formula  case  functional  remark  result
amorphous InGaZnO4  In atom (bonded to 5 O; to 6 O without the defect; 3.04 Å from the defect) at an O vacancy (charge +2; the missing O was bonded to 2 In, 1 Ga and 1 Zn; nearest metals Ga at 2.2 Å, Zn at 2.4 Å, In at 2.4 Å, In at 3.0 Å and Zn at 3.4 Å)  HSE06 on r²SCAN geometries  such values missed their lab check, which had only other elements; a learned potential made the glass; the sign means little, as η is near 1  indium-115 quadrupolar coupling C_Q 345 MHz
amorphous InGaZnO_x (In/Ga/Zn molar ratio 2/1/1)  In atom (bonded to 6 O; to 5 O without the defect; 3.17 Å from the defect) at interstitial H (charge -1; as a hydroxyl; nearest metals In at 2.7 Å, In at 2.8 Å, In at 2.9 Å, Ga at 2.9 Å and Ga at 2.9 Å)  r2SCAN  such values missed their lab check, which had only other elements; a learned potential made the glass; metals trap two of the electrons, and in HSE06 such forms are almost never as stable as charge +1; includes a lasting rearrangement of the glass  indium-115 quadrupolar coupling C_Q -91 MHz; electric field gradient asymmetry parameter 0.76